zirconium cobalt ruthenium carbide (ZrCoRu2C) (No. 123) / DFT (r2SCAN) / saturation magnetization: 0.21 T / spin polarisation P(EF): -43 %
C31H34Co3O6P3 (No. 1) / hybrid DFT (HSE06) / theoretical band-gap energy: 3.19 eV
intermetallic La4RhSn (No. 15) / DFT (r2SCAN) / plasma frequency: 2.16 eV / Fermi velocity vF (rms): 2.68 ×10⁵ m/s / bulk resistivity × electron mean free path: 30.8 ×10⁻¹⁶ Ω m² / lowest plasma frequency ωp: 1.43 eV / maximum plasma frequency: 2.79 eV / ρ0λ along the best axis: 20.2 ×10⁻¹⁶ Ω m²
Ra2HIO6 (No. 8) / DFT (r2SCAN) / average Ra Bader charge: 1.68 e / average H Bader charge: 0.58 e / average I Bader charge: 3.52 e / average O Bader charge: -1.24 e